amorphous In-Ga-Zn-O (In:Ga:Zn = 2:3:1), O atom (bonded to 3 In and 1 Zn; to 2 In and 1 Zn without the defect; 3.04 Å from the defect) at interstitial H (charge -1; as a hydroxyl; nearest metals Ga at 2.3 Å, In at 2.8 Å, In at 2.8 Å, In at 2.9 Å and Ga at 2.9 Å) by LAK on r2SCAN geometries (remark: such values missed their lab check; a learned potential made the glass; metals trap two of the electrons, and in HSE06 such forms are almost never as stable as charge +1; includes a lasting rearrangement of the glass) → C_Q (e²qQ/h) of ¹⁷O 1.93 MHz
a-In-Ga-O (cation ratio In:Ga = 2:1), O atom (bonded to 2 In and 1 Ga; 3.99 Å from the defect) at an O vacancy with one H 4.1 Å away (charge -1; as H on metal; the missing O was bonded to 1 In and 2 Ga; the metals nearest to the vacant site are In at 1.6 Å, In at 1.6 Å, In at 2.9 Å, In at 3.2 Å and Ga at 3.5 Å) by r²SCAN (remark: such values missed their lab check; a learned potential made the glass; metals trap two of the electrons, and in HSE06 such forms are almost never as stable as charge +1) → C_Q (e²qQ/h) of ¹⁷O 5.59 MHz, quadrupolar asymmetry parameter ηQ 0.10
amorphous Ga-Zn oxide (Ga:Zn = 2:1), O atom (bonded to 2 Ga and 1 Zn; 2.81 Å from the defect) at interstitial H (charge -1; as H on metal; nearest metals Ga at 1.5 Å, Ga at 2.5 Å, Ga at 2.8 Å, Ga at 3.0 Å and Ga at 3.1 Å) by HSE06 on r2SCAN geometries (remark: such values missed their lab check; a learned potential made the glass; usually not the lowest form at this charge) → C_Q (e²qQ/h) of ¹⁷O 4.86 MHz
amorphous In-Ga-Zn-O (In:Ga:Zn = 1:1:2), O atom (bonded to 1 In, 1 Ga and 2 Zn; 2.59 Å from the defect) at an O vacancy with one H 2.4 Å away (charge -1; as H on metal; the missing O was bonded to 1 In, 1 Ga and 2 Zn; the metals nearest to the vacant site are Zn at 1.5 Å, Zn at 1.6 Å, In at 2.0 Å, Ga at 3.0 Å and Ga at 3.6 Å) by HSE06 on r2SCAN geometries (remark: such values missed their lab check; a learned potential made the glass; it may ionize in a larger cell; metals trap two of the electrons, and in HSE06 such forms are almost never as stable as charge +1; includes a lasting rearrangement of the glass) → C_Q (e²qQ/h) of ¹⁷O 2.61 MHz
amorphous InGaZnO4 of low density (5.24 g/cm³), O atom (bonded to 1 In, 1 Ga and 1 Zn; 3.94 Å from the defect) at interstitial H (charge +1; as a hydroxyl; nearest metals Zn at 2.5 Å, Zn at 2.6 Å, Ga at 3.3 Å, Zn at 3.4 Å and In at 3.4 Å) by LAK on r2SCAN geometries (remark: such values missed their lab check; a learned potential made the glass; includes a lasting rearrangement of the glass) → C_Q (e²qQ/h) of ¹⁷O 4.53 MHz
amorphous In-Ga-Zn oxide (In:Ga:Zn = 1:4:1), O atom (bonded to 1 In and 2 Ga; 3.84 Å from the defect) at an O vacancy (charge 0; the missing O was bonded to 1 In and 3 Ga; nearest metals Ga at 1.5 Å, Ga at 2.0 Å, Ga at 2.4 Å, In at 2.5 Å and Ga at 3.2 Å) by LAK on r2SCAN geometries (remark: such values missed their lab check; a learned potential made the glass) → C_Q (e²qQ/h) of ¹⁷O 3.80 MHz
am-In₂O₃, O atom (bonded to 3 In at 2.07 to 2.23 Å) (the lower in coupling of 2 such), sample 6, generated by quenching, no defect introduced by r²SCAN (remark: such values missed their lab check; a learned potential made the glass) → C_Q (e²qQ/h) of ¹⁷O 4.42 MHz, quadrupolar asymmetry parameter ηQ 0.17
a-In-Ga-O (cation ratio In:Ga = 1:1), O atom (bonded to 3 In; 3.11 Å from the defect) at an O vacancy holding one H (charge +1; as H on metal; the missing O was bonded to 2 In and 2 Ga; nearest metals Ga at 2.1 Å, In at 2.2 Å, Ga at 2.4 Å, In at 2.9 Å and In at 3.4 Å) by LAK on r2SCAN geometries (remark: such values missed their lab check; a learned potential made the glass; the structure isn't a minimum in HSE06) → C_Q (e²qQ/h) of ¹⁷O 4.04 MHz